Simulation summary

With r2SCAN meta-GGA, we obtain for HgZn<sub>2</sub>Te<sub>3</sub> (space group #44) (temperature: 300) a lattice thermal conductivity along the c axis at 300 K (BTE, r2SCAN) of 2.08 W/(m·K). Calculations on the (001) surface of BaPdGa6 (space group P4/mmm) with r2SCAN meta-GGA yield a surface energy σ of 1.0 J m⁻². Calculations on CoGa<sub>3</sub> (space group #136) with r2SCAN meta-GGA yield a calculated band gap of 0.0 eV. In experiments on it, the band gap is 0 eV (tetragonal, a metal, no gap). Calculations on hafnium sulphate (space group #62) with r2SCAN meta-GGA yield a calculated band gap of 5.0 eV.